Computed values

| Formula | Space group | Functional | Result |
|---|---|---|---|
| C₁₃H₁₄N₂O₄S₂ | No. 4 | r2SCAN+rVV10 | distance between the nearest hydrogen and nitrogen atoms 1.02 Å; distance between the nearest carbon and hydrogen atoms 1.08 Å; minimum C–C interatomic distance 1.39 Å; distance between the nearest oxygen and sulfur atoms 1.44 Å |
| RbUTaS₆ | No. 149 | r2SCAN+rVV10 | distance between the nearest tantalum and sulfur atoms 2.44 Å; distance between the nearest uranium and sulfur atoms 2.54 Å; distance between the nearest rubidium and sulfur atoms 3.30 Å |
| Pd₆PtAu | No. 123 | DFT-r2SCAN | minimum Pd–Pd interatomic distance 2.76 Å; distance between the nearest palladium and platinum atoms 2.76 Å; distance between the nearest palladium and gold atoms 2.79 Å |
| Ba3AcS4 | Cmmm | r2SCAN+rVV10 | distance between the nearest actinium and sulfur atoms 3.04 Å; distance between the nearest barium and sulfur atoms 3.15 Å |
| NbMnRuZn | No. 216 | DFT-r2SCAN | distance between the nearest manganese and zinc atoms 2.67 Å; distance between the nearest niobium and manganese atoms 2.67 Å; distance between the nearest niobium and ruthenium atoms 2.67 Å |
| CsGdZnPo₃ | No. 63 | r2SCAN+rVV10 | distance between the nearest zinc and polonium atoms 2.73 Å; distance between the nearest gadolinium and polonium atoms 3.16 Å; distance between the nearest cesium and polonium atoms 3.87 Å |
| Rb₂PdS₂ | No. 71 | r2SCAN+rVV10 | distance between the nearest palladium and sulfur atoms 2.38 Å; distance between the nearest rubidium and sulfur atoms 3.35 Å |
| Ni₃Pt₂Sn₄ | No. 156 | DFT-r2SCAN | distance between the nearest nickel and tin atoms 2.41 Å; distance between the nearest nickel and platinum atoms 2.58 Å |
| Li₃(NH₃)₁₂AsSe₄ | No. 217 | r2SCAN+rVV10 | distance between the nearest nitrogen and hydrogen atoms 1.02 Å; distance between the nearest lithium and nitrogen atoms 2.09 Å; distance between the nearest arsenic and selenium atoms 2.32 Å |
| La8Rh5Au | I-4 | DFT-r2SCAN | distance between the nearest lanthanum and rhodium atoms 2.78 Å; distance between the nearest lanthanum and gold atoms 3.01 Å |
| Ce₅PrN₆ | No. 12 | DFT-r2SCAN | distance between the nearest cerium and nitrogen atoms 2.48 Å; distance between the nearest praseodymium and nitrogen atoms 2.61 Å |
| Ni2CrS4 | Imma | DFT-r2SCAN | distance between the nearest nickel and sulfur atoms 2.18 Å; distance between the nearest chromium and sulfur atoms 2.36 Å |
| LaAgGeTe₃ | No. 11 | r2SCAN+rVV10 | distance between the nearest germanium and tellurium atoms 2.80 Å; minimum Ag–Ag interatomic distance 2.83 Å; distance between the nearest silver and tellurium atoms 2.83 Å; distance between the nearest lanthanum and tellurium atoms 3.28 Å |
| Cs₂RbAcCl₆ | No. 12 | r2SCAN+rVV10 | distance between the nearest actinium and chlorine atoms 2.86 Å; distance between the nearest rubidium and chlorine atoms 3.17 Å; distance between the nearest cesium and chlorine atoms 3.44 Å |
| Ca₂IrZn₃Ga₄ | No. 115 | DFT-r2SCAN | distance between the nearest zinc and gallium atoms 2.47 Å; distance between the nearest iridium and gallium atoms 2.50 Å; distance between the nearest calcium and zinc atoms 3.18 Å |
| Sr₄CaAu₅ | No. 123 | DFT-r2SCAN | distance between the nearest calcium and gold atoms 3.12 Å; distance between the nearest strontium and gold atoms 3.28 Å |
| CuTi2S4 | R-3m | DFT-r2SCAN | distance between the nearest copper and sulfur atoms 2.22 Å; distance between the nearest titanium and sulfur atoms 2.43 Å |
| KNaBa2I6 | R3 | r2SCAN+rVV10 | distance between the nearest sodium and iodine atoms 3.19 Å; distance between the nearest potassium and iodine atoms 3.38 Å; distance between the nearest barium and iodine atoms 3.40 Å |
| BaCaZnIn | No. 216 | DFT-r2SCAN | distance between the nearest barium and indium atoms 3.46 Å; distance between the nearest barium and zinc atoms 3.46 Å; distance between the nearest calcium and zinc atoms 3.46 Å |
| Cs₂BeBr₄ | No. 11 | r2SCAN+rVV10 | distance between the nearest beryllium and bromine atoms 2.18 Å; distance between the nearest cesium and bromine atoms 3.50 Å |
| CaCuSb | No. 194 | DFT-r2SCAN | distance between the nearest copper and antimony atoms 2.56 Å; distance between the nearest calcium and copper atoms 3.28 Å |
| TcO(SO4) | C2/c | DFT-r2SCAN | distance between the nearest sulfur and oxygen atoms 1.45 Å; distance between the nearest technetium and oxygen atoms 1.82 Å |
| RaThN₂ | No. 194 | DFT-r2SCAN | distance between the nearest thorium and nitrogen atoms 2.52 Å; distance between the nearest radium and nitrogen atoms 2.99 Å |
| BaCaCr₂O₈ | No. 164 | DFT-r2SCAN | distance between the nearest chromium and oxygen atoms 1.62 Å; distance between the nearest calcium and oxygen atoms 2.32 Å; distance between the nearest barium and oxygen atoms 2.79 Å |
| Ca₁₁Mn₂N₁₀ | No. 8 | DFT-r2SCAN | distance between the nearest manganese and nitrogen atoms 1.66 Å; distance between the nearest calcium and nitrogen atoms 2.30 Å |
| C₇H₈O₄ | No. 14 | r2SCAN+rVV10 | distance between the nearest carbon and hydrogen atoms 1.09 Å; distance between the nearest carbon and oxygen atoms 1.20 Å; minimum C–C interatomic distance 1.49 Å |
| Th(AsO₄)Cl | No. 12 | DFT-r2SCAN | distance between the nearest arsenic and oxygen atoms 1.66 Å; distance between the nearest thorium and oxygen atoms 2.27 Å; distance between the nearest thorium and chlorine atoms 2.84 Å |
| ZrTi₂Ru₃ | No. 123 | DFT-r2SCAN | distance between the nearest titanium and ruthenium atoms 2.67 Å; distance between the nearest zirconium and ruthenium atoms 2.79 Å |
| C₁₆H₁₁F₃O | No. 2 | r2SCAN+rVV10 | distance between the nearest carbon and hydrogen atoms 1.08 Å; distance between the nearest carbon and oxygen atoms 1.23 Å; distance between the nearest carbon and fluorine atoms 1.33 Å; minimum C–C interatomic distance 1.35 Å |
| ZnGaON | Pmc21 | DFT-r2SCAN | distance between the nearest gallium and nitrogen atoms 1.89 Å; distance between the nearest gallium and oxygen atoms 1.96 Å; distance between the nearest zinc and nitrogen atoms 1.96 Å |
| CsSnI₂Cl | No. 8 | r2SCAN+rVV10 | distance between the nearest tin and chlorine atoms 2.60 Å; distance between the nearest tin and iodine atoms 3.09 Å; distance between the nearest cesium and chlorine atoms 3.99 Å |
| Mg₂IrSi₂ | No. 12 | DFT-r2SCAN | minimum Si–Si interatomic distance 2.35 Å; distance between the nearest iridium and silicon atoms 2.36 Å; distance between the nearest magnesium and silicon atoms 2.77 Å |